Computed values

formula  case  theory  remark  core-level Hf 4f7/2 binding energy (from the vacuum level of the adsorbate-free surface, calibrated to one measured line) [eV]
α-cristobalite SiO$_{2}$(101) with 4.9 Q³ silanols/nm²  Hf atom (in C6H19GaHfN3O2; bonded to O and 3 N) of the adsorbed product of the step Ga-O-H* + Hf(NMe2)4 → Ga-O-Hf(NMe2)3* + HNMe2 (earlier: GaMe3 binds at O-H and loses Me as CH4, then H2O replaces the grafted group's Me with OH, releasing CH4 (twice)), coverage = 0.61/nm2  PBEsol ΔSCF on r2SCAN+rVV10 geometries  its lab check passed, but had no case like this; its calibration, in a metal, may not carry over; the product may have lower forms; less sure for a transition metal in a compound  20.53
clean monoclinic HfO$_{2}$(001) slab  surface Hf atom (bonded to 6 O and H; 1.0 Å below the adsorbate-free surface's top heavy atom) beside reacted SiH4 (split into SiH3 (on Hf and O) and H (on Hf)), coverage = 0.95/nm2  HSE06 ΔSCF on r2SCAN+rVV10 geometries  its lab check passed, but had no case like this; the surface is metastable, as it has a lower form; its calibration, in a metal, may not carry over; other products may be lower; less sure for a transition metal in a compound  21.89